Compound & System & Theory & Remark & Vertical level above valence band of InP (charge +1 to 0) [eV] & Relaxation energy after the vertical transition (charge +1 to 0) [eV] & Vertical level above valence band of InP (charge 0 to +1) [eV] & Relaxation energy after the vertical transition (charge 0 to +1) [eV] & Mass-weighted displacement ΔQ between the charge states (+1/0) [amu^½ Å] \\
\hline
V_O near the Al2O3/InP(001) interface (In-terminated InP) & 1.1 Å into the amorphous Al2O3 from interface 1, the upper cation-terminated (001) face of InP against Al2O3, at a site bonded to 2 Al + 1 In & HSE06 hybrid DFT & one site in one model; this method missed its lab check & 1.66 & 0.50 & 0.53 & 0.64 & 6.4 \\